{"formula": "rhombohedral Li2LaIO6", "sg": "#148", "xc": "r2SCAN shifted to the HSE06 gap", "n(0)": 1.82, "ε_inf": 3.33, "real refractive index (589 nm)": 1.85, "long-wavelength refractive-index anisotropy": 0.052, "Δn at 589 nm": 0.056, "Abbe number (ν_d)": 45}
{"formula": "orthorhombic Mg2ScO2(BO3)", "sg": "#55", "xc": "r2SCAN shifted to the HSE06 gap", "n(0)": 1.75, "ε_inf": 3.06, "real refractive index (589 nm)": 1.77, "long-wavelength refractive-index anisotropy": 0.041, "Δn at 589 nm": 0.044, "Abbe number (ν_d)": 57}
{"formula": "triclinic C14H14Br2O2Se", "sg": "#2", "xc": "r2SCAN+rVV10 shifted to the HSE06 gap", "n(0)": 1.97, "ε_inf": 3.90, "real refractive index (589 nm)": 2.12, "long-wavelength refractive-index anisotropy": 0.265, "Δn at 589 nm": 0.402, "Abbe number (ν_d)": 6.7}
{"formula": "Rb2BaUTe4", "sg": "P2/m", "xc": "r2SCAN+rVV10 shifted to the HSE06 gap", "n(0)": 2.30, "ε_inf": 5.27, "real refractive index (589 nm)": 2.54, "long-wavelength refractive-index anisotropy": 0.162, "Δn at 589 nm": 0.353, "lowest photon energy with direct absorption coefficient α_dir ≥ 1 μm⁻¹ [eV]": 2.30}
{"formula": "triclinic C14H18Br2N2", "sg": "#1", "xc": "r2SCAN+rVV10 shifted to the HSE06 gap", "n(0)": 1.78, "ε_inf": 3.18, "real refractive index (589 nm)": 1.85, "long-wavelength refractive-index anisotropy": 0.319, "Δn at 589 nm": 0.374, "Abbe number (ν_d)": 15}
{"formula": "hexagonal Co3TeO8", "sg": "#186", "xc": "r2SCAN+U shifted to the HSE06 gap", "n(0)": 2.62, "ε_inf": 6.88, "real refractive index (589 nm)": 2.53, "long-wavelength refractive-index anisotropy": 0.350, "Δn at 589 nm": 0.304, "lowest photon energy with direct absorption coefficient α_dir ≥ 1 μm⁻¹ [eV]": 1.80}
{"formula": "Ba9Sc2Si6O24", "sg": "R-3", "xc": "r2SCAN shifted to the HSE06 gap", "n(0)": 1.78, "ε_inf": 3.16, "real refractive index (589 nm)": 1.80, "long-wavelength refractive-index anisotropy": 0.010, "Δn at 589 nm": 0.011, "Abbe number (ν_d)": 54}
{"formula": "AgInGeSe4", "sg": "I-4", "xc": "r2SCAN+rVV10 shifted to the HSE06 gap", "n(0)": 2.65, "ε_inf": 7.01, "real refractive index (589 nm)": 3.04, "long-wavelength refractive-index anisotropy": 0.058, "Δn at 589 nm": 0.114, "lowest photon energy with direct absorption coefficient α_dir ≥ 1 μm⁻¹ [eV]": 2.04}
{"formula": "triclinic TiTaSbO6", "sg": "#2", "xc": "r2SCAN shifted to the HSE06 gap", "n(0)": 2.29, "ε_inf": 5.24, "real refractive index (589 nm)": 2.38, "long-wavelength refractive-index anisotropy": 0.103, "Δn at 589 nm": 0.125, "Abbe number (ν_d)": 20}
{"formula": "monoclinic Na3Ba2US6", "sg": "#12", "xc": "r2SCAN+rVV10 shifted to the HSE06 gap", "n(0)": 2.13, "ε_inf": 4.52, "real refractive index (589 nm)": 2.23, "long-wavelength refractive-index anisotropy": 0.065, "Δn at 589 nm": 0.073, "Abbe number (ν_d)": 13}
{"formula": "orthorhombic K(H2)(SH)", "sg": "#26", "xc": "r2SCAN+rVV10 shifted to the HSE06 gap", "n(0)": 1.59, "ε_inf": 2.54, "real refractive index (589 nm)": 1.63, "long-wavelength refractive-index anisotropy": 0.072, "Δn at 589 nm": 0.078, "Abbe number (ν_d)": 26}
{"formula": "CsReCl4", "sg": "Ama2", "xc": "r2SCAN+rVV10 shifted to the HSE06 gap", "n(0)": 2.17, "ε_inf": 4.73, "real refractive index (589 nm)": 1.83, "long-wavelength refractive-index anisotropy": 0.139, "Δn at 589 nm": 0.522, "lowest photon energy with direct absorption coefficient α_dir ≥ 1 μm⁻¹ [eV]": 1.83}
{"formula": "monoclinic Na3LaBi2S6", "sg": "#12", "xc": "r2SCAN shifted to the HSE06 gap with spin–orbit coupling", "n(0)": 2.71, "ε_inf": 7.35, "real refractive index (589 nm)": 3.10, "long-wavelength refractive-index anisotropy": 0.214, "Δn at 589 nm": 0.346, "lowest photon energy with direct absorption coefficient α_dir ≥ 1 μm⁻¹ [eV]": 2.47}
{"formula": "tetragonal BYF (BaY2F8)", "sg": "#121", "measured": "BaY2F8 (monoclinic, C2/m): refractive index = 1.51 (at 1000 nm, average over directions)", "xc": "r2SCAN shifted to the HSE06 gap", "n(0)": 1.46, "ε_inf": 2.12, "real refractive index (589 nm)": 1.46, "long-wavelength refractive-index anisotropy": 0.000, "Δn at 589 nm": 0.000, "Abbe number (ν_d)": 91}
{"formula": "C7H6O4N3S2Cl", "sg": "P1", "xc": "r2SCAN+rVV10 shifted to the HSE06 gap", "n(0)": 1.81, "ε_inf": 3.28, "real refractive index (589 nm)": 1.86, "long-wavelength refractive-index anisotropy": 0.407, "Δn at 589 nm": 0.472, "Abbe number (ν_d)": 21}
{"formula": "monoclinic Rb5NpO6", "sg": "#12", "xc": "r2SCAN shifted to the HSE06 gap", "n(0)": 1.79, "ε_inf": 3.22, "real refractive index (589 nm)": 1.84, "long-wavelength refractive-index anisotropy": 0.016, "Δn at 589 nm": 0.018, "Abbe number (ν_d)": 24}